First-principles data

* α-Al2O3 in R-3c, Cl on O's site, charge +1, no free-carrier scattering, 1e20 defects/cm³, 300 K, relaxation-time approximation: r²SCAN + T-matrix and Boltzmann transport (remark: this method missed its lab check on dopants that give free carriers; the defect's scattering is probably a little low) phonon frequency (below which 50% of the heat is carried) 4.4 THz, phonon mean free path (below which 50% of the heat is carried) 63 nm
* the aqueous cleavage of the Si-Ge bond of SiH(GeH3)(SiH3)-GeH3 (a cluster model of SiGe) by water, 3 further explicit waters, in pure water, associative path: ωB97M-V/SMD//B3LYP-D4 (remark: this method missed its lab check; rough, as its top isn't a saddle; ωB97M-V's barriers for Ge and SiGe are far above those from measured etch rates) Gibbs energy barrier at 25 °C (largest rise from the reactants or any minimum reached first) 121.3 kJ/mol, log10 of the Eyring rate per bond in s⁻¹ (25 °C, in pure water) -8.5
* reaction NiO(dmap)* → Ni(dmap)* + O* on Ni(111), dmap: 1-dimethylamino-2-propoxide: r²SCAN+rVV10//rev-vdW-DF2 (remark: the same calculation in rev-vdW-DF2 missed its lab check) activation barrier from the adsorbed reactant 0.36 eV
* RuAl in Pm-3m, O at a vacancy trap on the Al sublattice: RPBE on rescaled r²SCAN geometries (remark: not checked against measurements; the lone vacancy reconstructs, with one Ru atom moved from its own site to a site of Al) log10 of the vacancies per host atom needed to trap half of the O (100 °C) -14.1, log10 of the vacancies per host atom needed to trap half of the O (400 °C) -8.1, log10 of the vacancies per host atom needed to trap half of the O (800 °C) -5.3